| Compound | Case | Method | Remark | Result |
|---|---|---|---|---|
| pair of neutral He and Ba atoms in vacuum | lowest-energy state found, with respect to the isolated atoms | scalar-relativistic MP2 | not checked against measurements | potential energy of interaction with the atoms 0.1 Å apart 7462.6 eV; potential energy of interaction with the atoms 0.125 Å apart 5175.4 eV; potential energy of interaction with the atoms 0.15 Å apart 3796.8 eV; potential energy of interaction with the atoms 0.2 Å apart 2263.2 eV; potential energy of interaction with the atoms 0.25 Å apart 1444.3 eV; potential energy of interaction with the atoms 0.3 Å apart 965.0 eV |
| pair of neutral Ti and Cr atoms in vacuum | lowest-energy state found, with respect to the isolated atoms | scalar-relativistic PBE0 | not checked against measurements | potential energy of interaction with the atoms 1.1 Å apart 30.45 eV; potential energy of interaction with the atoms 1.2 Å apart 16.86 eV; potential energy of interaction with the atoms 1.3 Å apart 8.765 eV; potential energy of interaction with the atoms 1.4 Å apart 4.121 eV; potential energy of interaction with the atoms 1.5 Å apart 1.863 eV; potential energy of interaction with the atoms 1.6 Å apart 0.702 eV |
| pair of neutral Ar and Sc atoms in vacuum | lowest-energy state found, with respect to the isolated atoms | scalar-relativistic CCSD(T) | not checked against measurements | potential energy of interaction with the atoms 0.2 Å apart 7389.5 eV; potential energy of interaction with the atoms 0.25 Å apart 4766.4 eV; potential energy of interaction with the atoms 0.3 Å apart 3166.0 eV; potential energy of interaction with the atoms 0.35 Å apart 2167.3 eV; potential energy of interaction with the atoms 0.4 Å apart 1541.6 eV; potential energy of interaction with the atoms 0.45 Å apart 1132.4 eV |
| pair of neutral Rb and Te atoms in vacuum | lowest-energy state found, with respect to the isolated atoms | scalar-relativistic CCSD(T) | not checked against measurements | potential energy of interaction with the atoms 0.9 Å apart 374.9 eV; potential energy of interaction with the atoms 1 Å apart 246.4 eV; potential energy of interaction with the atoms 1.1 Å apart 167.6 eV; potential energy of interaction with the atoms 1.2 Å apart 116.2 eV; potential energy of interaction with the atoms 1.3 Å apart 80.84 eV; potential energy of interaction with the atoms 1.4 Å apart 56.31 eV |
| pair of neutral Ar and In atoms in vacuum | lowest-energy state found, with respect to the isolated atoms | scalar-relativistic Hartree-Fock | not checked against measurements | potential energy of interaction with the atoms 0.6 Å apart 946.0 eV; potential energy of interaction with the atoms 0.7 Å apart 560.9 eV; potential energy of interaction with the atoms 0.8 Å apart 340.3 eV; potential energy of interaction with the atoms 0.9 Å apart 216.8 eV; potential energy of interaction with the atoms 1 Å apart 144.5 eV; potential energy of interaction with the atoms 1.1 Å apart 99.30 eV |
| pair of neutral Ge and W atoms in vacuum | lowest-energy state found, with respect to the isolated atoms | scalar-relativistic r2SCAN | not checked against measurements | potential energy of interaction with the atoms 0.8 Å apart 469.3 eV; potential energy of interaction with the atoms 0.9 Å apart 285.2 eV |
| pair of neutral Na and Pb atoms in vacuum | lowest-energy state found, with respect to the isolated atoms | scalar-relativistic ωB97M-V | not checked against measurements; lacks spin-orbit coupling, which matters here | potential energy of interaction with the atoms 2.6 Å apart -0.808 eV |
| pair of neutral Li and Ge atoms in vacuum | lowest-energy state found, with respect to the isolated atoms | scalar-relativistic r2SCAN | not checked against measurements | potential energy of interaction with the atoms 0.3 Å apart 794.3 eV; potential energy of interaction with the atoms 0.35 Å apart 552.0 eV; potential energy of interaction with the atoms 0.4 Å apart 400.9 eV; potential energy of interaction with the atoms 0.45 Å apart 299.7 eV; potential energy of interaction with the atoms 0.5 Å apart 227.2 eV; potential energy of interaction with the atoms 0.6 Å apart 132.4 eV |
| pair of neutral Ne and Te atoms in vacuum | lowest-energy state found, with respect to the isolated atoms | scalar-relativistic MP2 | not checked against measurements | potential energy of interaction with the atoms 1.1 Å apart 55.53 eV; potential energy of interaction with the atoms 1.2 Å apart 35.06 eV; potential energy of interaction with the atoms 1.3 Å apart 22.52 eV; potential energy of interaction with the atoms 1.4 Å apart 14.77 eV; potential energy of interaction with the atoms 1.5 Å apart 9.912 eV; potential energy of interaction with the atoms 1.6 Å apart 6.842 eV |
| pair of neutral O and S atoms in vacuum | lowest-energy state found, with respect to the isolated atoms | scalar-relativistic LDA | not checked against measurements | potential energy of interaction with the atoms 0.8 Å apart 63.78 eV; potential energy of interaction with the atoms 0.9 Å apart 30.82 eV; potential energy of interaction with the atoms 1 Å apart 12.31 eV; potential energy of interaction with the atoms 1.1 Å apart 2.136 eV; potential energy of interaction with the atoms 1.2 Å apart -3.265 eV; potential energy of interaction with the atoms 1.3 Å apart -5.931 eV |
| an isolated pair of neutral Tc and Ta atoms | lowest electronic state found, relative to the separate atoms | scalar-relativistic Hartree-Fock | not checked against measurements | potential energy of interaction with the atoms 0.8 Å apart 617.1 eV; potential energy of interaction with the atoms 0.9 Å apart 363.5 eV; potential energy of interaction with the atoms 1 Å apart 216.2 eV |
| an isolated pair of neutral Na and Mg atoms | lowest electronic state found, relative to the separate atoms | scalar-relativistic CCSD(T) | not checked against measurements | potential energy of interaction with the atoms 0.35 Å apart 907.2 eV; potential energy of interaction with the atoms 0.4 Å apart 645.6 eV; potential energy of interaction with the atoms 0.45 Å apart 475.7 eV; potential energy of interaction with the atoms 0.5 Å apart 363.0 eV; potential energy of interaction with the atoms 0.6 Å apart 234.5 eV; potential energy of interaction with the atoms 0.7 Å apart 156.5 eV |